[r2SCAN+rVV10] vacancy-compensated Ca-doped Pca2₁ ZrO2, Ca on 6.25% of cation sites and vacancies on 3.12% of O sites, ε_biax = +2%, (001) film, one Zr30Ca2O62 SQS, monodomain, axes: 1 long, 3 along P (P = 0 in fluorite) (remark: not checked against measurements; the polar phase is strongly distorted; functionals disagree widely): stress-form piezoelectric constant (e33) = -1.85 C m⁻²
[r2SCAN meta-GGA] sapphire (Al2O3), complex of C replacing O and Y replacing Al (C_O–Y_Al), charge +3, C1 symmetry, local vibrational mode: the 2nd highest of 2, mainly a stretch of O-C: fraction of the mode's kinetic energy localized on the defect's C atom = 0.55, normalized kinetic energy distribution (KED) weight in the mode for a neighboring O atom 1.44 Å away from the defect's C = 0.22, normalized kinetic energy distribution (KED) weight in the mode for a neighboring O atom 1.41 Å away from the defect's C = 0.03, angle between the c axis and the displacement of the defect C atom = 57 °
[transition-state theory on HSE06-D3(BJ)//r2SCAN+rVV10 with a CCSD(T) cluster correction] (101) surface of α-cristobalite SiO2 with 4.9 Q³ silanols per nm², reaction O-SiH2(OH)* + H2O → O-SiH(OH)2* + H2 (co-reactant's ligand exchange; following O-H* + SiH2(NEt2)2 → O-SiH2(NEt2)* + HNEt2 and then O-SiH2(NEt2)* + H2O → O-SiH2(OH)* + HNEt2; the grafted Si is bonded to one O of the surface), lateral cell size 1.63 nm² (remark: r2SCAN+rVV10 missed its lab check on barriers; a higher saddle may lie on the way): log10 of the gas-surface reaction rate per available site (s⁻¹) at a reactant partial pressure of 1 Torr and 100 °C = -12.8, log10 of the gas-surface reaction rate per available site (s⁻¹) at a reactant partial pressure of 1 Torr and 200 °C = -10.1, log10 of the gas-surface reaction rate per available site (s⁻¹) at a reactant partial pressure of 1 Torr and 300 °C = -8.3, log10 of the gas-surface reaction rate per available site (s⁻¹) at a reactant partial pressure of 1 Torr and 400 °C = -7.0, decadic logarithm of the unimolecular rate constant (s⁻¹) for reaction of the adsorbed complex at 100 °C = -11.2, decadic logarithm of the unimolecular rate constant (s⁻¹) for reaction of the adsorbed complex at 200 °C = -6.5
[PBEsol ΔSCF on r2SCAN+rVV10 geometries] bare W(110) surface, surface W atom (bonded to H and 10 W; level with the adsorbate-free surface's top heavy atom) beside intact adsorbed ZrCp(NMe2)3, adsorbate coverage of 0.88 per nm² (remark: its lab check passed, but had no case like this; partly dissociated, with a bond stretched by over 18%): BE(W 4f7/2) relative to the Fermi edge with single-line experimental calibration = 31.16 eV, W 4f7/2 BE shift from the substrate signal = -0.23 eV
[HSE06 hybrid DFT] β-N4Si3, Hg replacing Si (Hg_Si), charge +1, spin 3/2, about C1 symmetry, nucleus: Si with 4 N at 1.71 to 1.74 Å, 1.74 Å from the atom with the most spin, the higher in isotropic coupling's size of 2 such (remark: the ground state is unsure): N↑ − N↓ in the atom's Voronoi cell = 0.000 electrons, s-orbital spin population in the atom's PAW sphere = -0.003 electrons, PAW-sphere p spin population of the atom = -0.008 electrons, atomic d spin population ρ_d (PAW sphere) = 0.006 electrons
[rev-vdW-DF2] OH adsorbed on Ir(111) precovered with 2.9 CH2CHCH2 per nm², 1.03 nm² cell: Bader net charge Q_ads = -0.47 e, work-function difference between the surface with and without the adsorbate = 0.14 eV, highest harmonic vibrational frequency of the adsorbate = 3654 cm⁻¹
[r2SCAN + T-matrix and Boltzmann transport] beta-Ga2O3, Ni replacing Ga (Ni_Ga), octahedral Ga site, +1 charge state, free-carrier scattering neglected, directionally averaged (remark: this method missed its lab check on dopants that give free carriers; the defect's scattering is probably a little low; the change in the bonds probably reaches beyond the atoms calculated): threshold defect concentration (10% decrease in lattice thermal conductivity κ_lat, 300 K) = 1.7e+20 cm⁻³
[RPBE//rev-vdW-DF2] CH3CH(CH3)OH adsorbed on Rh(111) precovered with 1.9 (Cp) per nm², 1.57 nm² cell (remark: the same calculation in rev-vdW-DF2 missed its lab check on clean surfaces; the clean surface's cell may differ in width): adsorption energy penalty vs. the clean surface (positive = weaker binding) = 0.23 eV
[r2SCAN meta-GGA] vacancy-compensated Ag-doped Pca2₁ Hf0.5Zr0.5O2, Ag on 6.25% of cation sites and vacancies on 4.69% of O sites, stress-free, one Hf15Zr15Ag2O61 SQS, monodomain, 1 = long axis, 3 = polarization direction with fluorite as the nonpolar reference (remark: not checked against measurements; functionals disagree widely): stress-form piezoelectric constant (e33) = -0.44 C m⁻²
[HSE06 ΔSCF on r2SCAN+rVV10 geometries] fluorinated wurtzite ZnO(10-10) with 11.9 F per nm², surface Zn atom (bonded to F and 2 O, and to Cl of the adsorbate; 1.0 Å below the adsorbate-free surface's top heavy atom) beside reacted SiCl4 (split into Cl3Si (on O) and Cl (on Zn)), adsorbate coverage of 0.75 per nm² (remark: its lab check passed, but had no case like this; the surface is metastable, as it has a lower form; other products may be lower): Zn 2p3/2 BE shift from the substrate signal = 0.70 eV
[r2SCAN on HSE06 geometries] w-AlN, complex of Ca replacing Al and Si replacing Al (Ca_Al–Si_Al), charge +1, spin 1/2, about C1 symmetry, nucleus: N with 4 Al at 1.86 to 1.91 Å, 2.79 Å from the atom with the most spin: ¹⁴N nuclear quadrupole coupling constant = -0.12 MHz, N↑ − N↓ in the atom's Voronoi cell = 0.067 electrons
[harmonic transition-state theory on r2SCAN+rVV10//rev-vdW-DF2] dissociation of adsorbed Co(CO)3(NO) into adsorbed Co(CO)3 and NO on Si-terminated CoSi2(111) with 8.1 preadsorbed Cl atoms per nm², lateral cell area: 1.12 nm² (remark: the same calculation in rev-vdW-DF2 missed its lab check on clean surfaces' barriers; the surface itself rearranges; only an estimate, as no saddle converged; may be too fast, as any rise to the separated fragments isn't counted): log10(k_1/s⁻¹), forward step, T = 200 °C = -11.2, log10(k_1/s⁻¹), forward step, T = 300 °C = -6.9, log10(k_1/s⁻¹), forward step, T = 400 °C = -3.9, log10(reaction probability per collision from the gas) at 300 °C, site blocking by the layer ignored = -21.0
[r2SCAN+rVV10] P21/c Hf0.5Zr0.5O2 co-doped with 3.12% Y on the cation sublattice and 1.56% F on the anion sublattice, fully relaxed Zr16Hf15YO63F supercell, one special quasi-random structure: effective coordination number of Y = 6.9, mean bond length at Y sites = 2.241 angstrom, effective coordination number of Hf = 6.7, mean bond length at Hf sites = 2.128 angstrom, effective coordination number of Zr = 6.7, mean bond length at Zr sites = 2.141 angstrom
[HSE06 ΔSCF] SiO2/4H-SiC (polar faces), Si atom (bonded to 3 O at 1.61 to 1.81 Å and 1 Si at 2.59 Å; 2.2 Å from the defect's centre; 2.0 Å into the amorphous SiO2 from the interface at the Si face (0001) of 4H-SiC) at an O vacancy with added 2 H (charge +2; 1.2 Å into the amorphous SiO2 from the interface at the Si face (0001) of 4H-SiC) in a stack (remark: atoms' shifts narrowly missed their lab check; one small model of the interface; the passivant doesn't stay bonded at the defect; the frozen core made Si's shifts 12% too large in test molecules; includes this model's interface dipole): ΔBE(Si 2p) vs. the interior average of defect-free 4H-SiC = 3.11 eV
[r2SCAN meta-GGA] GaP in F-43m, in shear on (111) along [11-2], other stresses relaxed: change in volume when sheared to 42% strain = -4.8 %, change in volume when sheared to 45.5% strain = -5.8 %, change in volume when sheared to 49% strain = -6.8 %, change in volume when sheared to 52.5% strain = -7.9 %
[DFT (PBEsol)] layered hexagonal (held flat) Al0.75Sc0.25N with P on 2.08% of the anion sites, stress-free, one quasi-random Al36Sc12PN47 cell (remark: not checked against measurements): relative energy (wurtzite phase = 0) = 114.2 meV per formula unit
[HSE06 ΔSCF on r2SCAN+rVV10 geometries] aminated monoclinic HfO2(001), with 3.8 bridging NH2 and 3.8 bridging OH per nm², surface Hf atom (bonded to 6 O; 1.7 Å below the adsorbate-free surface's top heavy atom) beside intact adsorbed Cl2, coverage 0.95 per nm² (remark: its lab check passed, but had no case like this; the surface is metastable, as it has a lower form; its calibration, in a metal, may not carry over; at best metastable, as a reacted form is lower; a bond of the surface opens; less sure for a transition metal in a compound): BE(Hf 4f7/2) relative to E_vac of the surface prior to adsorption (single-line experimental calibration) = 20.87 eV
[r2SCAN on HSE06 geometries] 4H-CSi, Be replacing Si (Be_Si), 4H polytype, charge 0, spin 1, on the hexagonal site of Si, about Cs symmetry, nucleus: Be with 3 C at 1.77 to 2.06 Å, part of the defect, 2.06 Å from the atom with the most spin: isotropic hyperfine coupling constant for ⁹Be = 4.29 MHz, axial hyperfine constant (A∥ − a_iso)/2 of the ⁹Be nucleus = 0.69 MHz, ⁹Be quadrupole coupling constant = -1.22 MHz, N↑ − N↓ in the atom's Voronoi cell = 0.100 electrons
[r2SCAN meta-GGA] missing O atom with added H near the Al2O3-on-In-terminated-InAs(001) interface, 0.4 Å into the amorphous Al2O3 from interface 1, the upper cation-terminated (001) face of InAs against Al2O3 (remark: one site in one model; shallow levels aren't counted; includes a wider rearrangement of the stack): thermodynamically stable charge state for all Fermi levels in the InAs gap = 1 e
[DFT-LDA] vacancy-compensated In-doped Pca2₁ ZrO2, In on 6.25% of cation sites and vacancies on 1.56% of O sites, Zr30In2O63 SQS supercell, one configuration, matched to the polar phase's (111) plane at +2% biaxial strain, own lowest-energy orientation (remark: not checked against measurements): ΔE relative to the polar Pca2_1 film = 0.0 meV per formula unit
[PBE0-D3(BJ)//ωB97X-D3(BJ)] the product complex of the gas-phase reaction Hf(MeCp)2(CH3)2 + Si(NH2)4 → Hf(MeCp)(CH3)2(NH2) + Si(NH2)3(cyclo[C(CH3)CHCHCHCH]), singlet; second reactant: a molecular model of an amino group; surface modeled: silicon nitride (remark: not checked against measurements): relative enthalpy ΔH at 298 K (isolated reactants taken as zero) = 79.1 kJ/mol
[DD-RSH-CAM] O4SiZr in I4_1/amd, Cr replacing Si (Cr_Si) (remark: this method missed its lab check): most positive stable charge = 2 e, lowest stable charge state = -2 e
[r2SCAN+rVV10] β-ZrF4(100) decorated with a single ZrF4 unit, ligand transfer F* + Si(CH3)4 → CH3* + SiF(CH3)3, which hands CH3 to the added Zr atom (originally bonded to 6 F), A = 1.54 nm² per surface cell: ZPVE correction to the activation barrier from the adsorbed state = -0.01 eV, zero-point energy correction to the transition-state energy, relative to the separated reactants = 0.00 eV, ΔZPE_ads (before reaction) = 0 eV, ZPE(separated products) − ZPE(separated reactants) = -0.04 eV
[PBEsol on HSE06+D3(BJ) geometries] a-HfO2/ML-MoS2, O dangling bond (backed by three Hf) (charge +1; 1.5 Å into the amorphous HfO2 from the interface; nearest its centre are O at 0.0 Å, O at 1.5 Å and Hf at 2.2 Å) in a stack (remark: atoms' shifts narrowly missed their lab check; one small model of the interface; the defect has rebonded away from its first site): defect-induced initial-state O 1s core-level shift for one atom 3.6 Å from the defect center = 0.32 eV, defect-induced initial-state O 1s core-level shift for one atom 3.7 Å from the defect center = 0.21 eV, defect-induced initial-state O 1s core-level shift for one atom 3.8 Å from the defect center = 0.22 eV